Calculated properties

Crystal	System	Method	Remark	Result
amorphous In-Ga-Zn oxide (In:Ga:Zn = 1:3:2)	Ga atom (bonded to 5 O; to 4 O without the defect; 3.24 Å from the defect) at an O vacancy holding one H (charge +1; as H on metal; the missing O was bonded to 1 In and 2 Ga; nearest metals Ga at 1.8 Å, In at 2.1 Å, Ga at 2.8 Å, Ga at 3.2 Å and Ga at 3.2 Å)	r2SCAN	such values missed their lab check; a learned potential made the glass	quadrupole interaction constant C_Q of the ⁷¹Ga nucleus -11.1 MHz; electric-field-gradient (EFG) asymmetry η 0.51
HfCl4 on clean monoclinic HfO2(-111)	adsorbed as the whole molecule, 0.76 per square nanometre	RPA+rSE@PBEsol//r2SCAN+rVV10	not checked against measurements; partly dissociated, with a bond stretched by over 18%	E_ads (negative for stable adsorption) -3.59 eV
reaction AlCpCl* → AlCl* + (Cp)* on Al-terminated Al3Ti(110)	-	RPBE//rev-vdW-DF2	-	activation energy (Ea) relative to the adsorbed reactant state 0.60 eV
adsorbate-free W (110) facet	N atom (bonded to H and 2 C, and to W of the surface) of intact adsorbed imidazole, 0.88 nm⁻² coverage	r2SCAN+rVV10	-	length of the N–H bond 1.02 Å; minimum N–C bond length 1.49 Å; longest N–C bond length 1.51 Å; nitrogen–tungsten bond distance to the surface 2.20 Å; perpendicular height above the outermost heavy atom of the adsorbate-free substrate 2.1 Å
a-In–Ga–Zn–O with cation ratio In:Ga:Zn = 3:1:1	O atom (bonded to 3 In; 3.61 Å from the defect) at interstitial H (charge +1; as a hydroxyl; nearest metals In at 2.5 Å, Ga at 2.6 Å, In at 2.7 Å, In at 2.7 Å and In at 2.8 Å)	LAK on r2SCAN geometries	such values missed their lab check; a learned potential made the glass	C_Q(¹⁷O) 4.29 MHz
indium zinc oxide (amorphous, 1 In per 1 Zn)	O atom (bonded to 1 In and 3 Zn; 3.61 Å from the defect) at interstitial H (charge -1; as a hydroxyl; nearest metals Zn at 2.5 Å, Zn at 2.6 Å, Zn at 2.7 Å, In at 2.8 Å and Zn at 3.0 Å)	HSE06 on r2SCAN geometries	such values missed their lab check; a learned potential made the glass; it may ionize in a larger cell; metals trap two of the electrons, and in HSE06 such forms are almost never as stable as charge +1; includes a lasting rearrangement of the glass; the sign means little, as η is near 1	C_Q(¹⁷O) -2.20 MHz
a-In–Ga–Zn–O with cation ratio In:Ga:Zn = 1:2:1	O atom (bonded to 2 In and 1 Ga; 2.89 Å from the defect) at an O vacancy holding one H (charge -1; as H on metal; the missing O was bonded to 2 In and 1 Ga; nearest metals Ga at 1.6 Å, In at 1.9 Å, In at 2.3 Å, In at 3.2 Å and Zn at 3.3 Å)	r2SCAN	not checked against measurements; a learned potential made the glass; metals trap two of the electrons, and in HSE06 such forms are almost never as stable as charge +1; without the cell's charged background, about 0.2 eV higher per unit of positive charge; with the core hole its sign may differ	ΔEB(O 1s, initial state) with respect to the pristine-film O average -0.20 eV; O 1s binding energy shift in the initial-state approximation, relative to the same atom without the defect 0.14 eV
monoclinic ZrO2(-111) hydroxylated to 4.5 bridged OH groups/nm²	N atom (in C4H13N2OZr; bonded to 2 C and Zr) of the adsorbed product of the step O-Zr(NMe2)3* + H2O → O-Zr(NMe2)2(OH)* + HNMe2 (earlier: Zr(NMe2)4 binds at O-H and loses NMe2 as HNMe2), 0.75 nm⁻² coverage	HSE06 ΔSCF on r2SCAN+rVV10 geometries	its lab check passed, but had no case like this; the product may have lower forms	EB(N 1s) (adsorbate-free surface E_vac = 0, calibrated to one experimental line) 402.40 eV